DFT results

Compound; System; Functional; Remark; Result
splitting of surface-bound MoI4 into adsorbed MoI3 and one iodine adatom on the silicon-terminated (110) face of Mo3Si precovered with 7.4 chlorine atoms per square nanometer; lateral cell area: 1.35 nm²; harmonic transition-state theory on optB88-vdW//rev-vdW-DF2; "the same calculation in rev-vdW-DF2 missed its lab check on clean surfaces' barriers; the layer rearranges into a higher form than its reference, and a lower one may exist; may be too fast, as any rise to the separated fragments isn't counted"; "log10(k1/s⁻¹), forward step, T = 200 °C 9.2; log10(k1/s⁻¹), forward step, T = 300 °C 9.8; log10(k1/s⁻¹), forward step, T = 400 °C 10.2"
reaction Ni(EtCp)2* → Ni(cyclo[C(CHCH3)CHCHCHCH])(EtCp)* + H* on Al/Ni-terminated NiAl(110) precovered with 1.8 CH3CH(CH2)CH3 per nm²; lateral cell area: 1.64 nm²; harmonic transition-state theory on optB88-vdW//rev-vdW-DF2; "the same calculation in rev-vdW-DF2 missed its lab check on clean surfaces' barriers; may be too fast, as any rise to the separated fragments isn't counted"; "log10(k1/s⁻¹), forward step, T = 200 °C 6.1; log10(k1/s⁻¹), forward step, T = 300 °C 7.4; log10(k1/s⁻¹), forward step, T = 400 °C 8.3"
the reaction SiH3Cl* → SiH2Cl* + H* on Si-terminated NbSi2(10-12) precovered with 7.8 CH3O per nm²; 1.53 nm² cell; harmonic transition-state theory on RPBE//rev-vdW-DF2; "the surface itself rearranges; an adsorbed state may be short-lived; it may split as it lands; the layer rearranges into a higher form than its reference, and a lower one may exist; the barrier may be far too high, as the top wasn't joined to the reactant; no saddle, as the path falls straight to the products; the reactant is unbound in this method, so this means little"; "log10(k1/s⁻¹), forward step, T = 200 °C -8.6; log10(k1/s⁻¹), forward step, T = 300 °C -5.4; log10(k1/s⁻¹), forward step, T = 400 °C -3.1"
the reaction Co(iPr-dad)2* → Co(iPr-dad)* + iPr-dad* on Co/Si-terminated CoSi(100) precovered with 5.1 Cl per nm²; 1.56 nm² cell, iPr-dad: 1,4-diisopropyl-1,4-diazabutadiene; harmonic transition-state theory on rev-vdW-DF2; "this method missed its lab check on clean surfaces' barriers; the barrier may be far too high, as the path may not begin at the reactant's lowest pose; the surface itself rearranges; the layer rearranges into a higher form than its reference, and a lower one may exist; a lower path may have been missed; DFT didn't follow the whole path; may be too fast, as any rise to the separated fragments isn't counted"; "log10(k1/s⁻¹), forward step, T = 200 °C -13.6; log10(k1/s⁻¹), forward step, T = 300 °C -9.1; log10(k1/s⁻¹), forward step, T = 400 °C -5.9; base-10 logarithm of the reaction probability per incident gas molecule at 300 °C, if not blocked by the layer -15.7"